Calculated properties

Task: estimate the r²SCAN molecular dynamics result for the recoil ejection of Br from the surface of initially clean a-HfO2 carrying 0.8 HBr per square nanometre (primary knock-on atom Br in the topmost position, 1 Br–Hf bond to the slab, directed along the normal toward vacuum, 1.19 nm² cell, 0 K) (remark: not checked against measurements; it probably comes clear as an ion, and the cost of making it neutral is counted; the fragment may still share charge with the slab where its flight was stopped; a learned potential made the glass; from the kinematics of one elastic head-on hit from behind, so not a sputtering threshold).
Answer: minimum He ion energy to give the threshold recoil 30.4 eV, minimum Ne ion energy to give the threshold recoil 8.57 eV, minimum Ar ion energy to give the threshold recoil 6.21 eV, minimum Kr ion energy to give the threshold recoil 5.52 eV, minimum Xe ion energy to give the threshold recoil 5.87 eV and minimum electron energy to give the threshold recoil 172 keV